Task: estimate the r2SCAN result for orthorhombic Fe2Co3Al (Cmmm).
Answer: formation enthalpy -0.3 eV atom⁻¹

Task: estimate the r2SCAN result for orthorhombic MnPt4Zn5 (Pmma).
Answer: formation enthalpy -0.5 eV atom⁻¹

Task: estimate the r2SCAN+rVV10 result for cubic La3IrBr3 (I4_132).
Answer: formation enthalpy -1.7 eV atom⁻¹

Task: estimate the r2SCAN+rVV10 result for trigonal PbYInCl6 (P-31c).
Answer: formation enthalpy -1.9 eV atom⁻¹

Q: What does r2SCAN give for monoclinic Tl2Zn2Si8O19 (C2)?
A: The formation enthalpy is -2.6 eV atom⁻¹.

Task: estimate the r2SCAN result for orthorhombic Sr3IrCu (Pmmn).
Answer: formation enthalpy -0.1 eV atom⁻¹

Task: estimate the r2SCAN result for cubic ScCoPdZn (F-43m).
Answer: formation enthalpy -0.5 eV atom⁻¹

Q: What does r2SCAN give for tetragonal Ti4MnAl3 (P4/mmm)?
A: The formation enthalpy is -0.3 eV atom⁻¹.

Task: estimate the r2SCAN result for monoclinic Pt2AuS4 (P2/m).
Answer: formation enthalpy -0.3 eV atom⁻¹

Q: What does r2SCAN give for tetragonal HfMnNiAl5 (I4mm)?
A: The formation enthalpy is -0.4 eV atom⁻¹.

Q: What does r2SCAN give for cubic MoBe22 (Fd-3m)?
A: The formation enthalpy is -0.1 eV atom⁻¹.

Task: estimate the r2SCAN result for orthorhombic V2RuSi (Ama2).
Answer: formation enthalpy -0.6 eV atom⁻¹

Task: estimate the r2SCAN result for Ca2MgPd2Ga5 (P4/mbm).
Answer: formation enthalpy -0.5 eV atom⁻¹

Task: estimate the r2SCAN+rVV10 result for triclinic BaRh2F12 (P-1).
Answer: formation enthalpy -2.2 eV atom⁻¹

In the lab, SiO2 (alpha quartz, P3121) shows a formation enthalpy of -910.7 kJ/mol (single crystal, 298.15 K).
Task: estimate the r2SCAN result for pure-silica chabazite (silicon dioxide) (R-3m).
Answer: formation enthalpy -3.0 eV atom⁻¹

Q: What does r2SCAN give for Na3Sm2BiS6 (C2/m)?
A: The formation enthalpy is -1.7 eV atom⁻¹.

Q: What does r2SCAN+rVV10 give for orthorhombic BaGaN (Pmma)?
A: The formation enthalpy is -0.7 eV atom⁻¹.

Task: estimate the r2SCAN result for tetragonal TiCr3Ni12 (P4/mmm).
Answer: formation enthalpy -0.1 eV atom⁻¹

Task: estimate the r2SCAN+rVV10 result for monoclinic PaOAt3 (C2/m).
Answer: formation enthalpy -1.7 eV atom⁻¹

Q: What does r2SCAN give for cubic Laves phase YbFe2?
A: The formation enthalpy is 0.2 eV atom⁻¹.

Q: What does r2SCAN+rVV10 give for PdSn4As2 (C2/m)?
A: The formation enthalpy is -0.1 eV atom⁻¹.

Task: estimate the r2SCAN result for PbCr5Se8 (C2/m).
Answer: formation enthalpy -0.8 eV atom⁻¹

Q: What does r2SCAN give for Fr2NaPbF6 (Fm-3m)?
A: The formation enthalpy is -2.7 eV atom⁻¹.

Task: estimate the r2SCAN result for monoclinic Sc5Zr2 (C2/c).
Answer: formation enthalpy 0.0 eV atom⁻¹

Q: What does r2SCAN give for Ti3Rh4In (R-3m)?
A: The formation enthalpy is -0.8 eV atom⁻¹.

Q: What does r2SCAN give for LiCu3MnTe4 (P-43m)?
A: The formation enthalpy is -0.3 eV atom⁻¹.

Task: estimate the r2SCAN result for hexagonal CaNi2Si (P6_3/mmc).
Answer: formation enthalpy -0.5 eV atom⁻¹

Q: What does r2SCAN give for orthorhombic Li3CdSi (Cmcm)?
A: The formation enthalpy is -0.3 eV atom⁻¹.

Q: What does r2SCAN give for Ni4Ge3Si (P21/m)?
A: The formation enthalpy is -0.3 eV atom⁻¹.

Task: estimate the r2SCAN result for Nb2V5W4 (P-1).
Answer: formation enthalpy 0.0 eV atom⁻¹

Task: estimate the r2SCAN result for tetragonal Ca2PtCu3Al4 (P-4m2).
Answer: formation enthalpy -0.5 eV atom⁻¹

Task: estimate the r2SCAN result for tetragonal V5Ga4 (I4/mmm).
Answer: formation enthalpy -0.2 eV atom⁻¹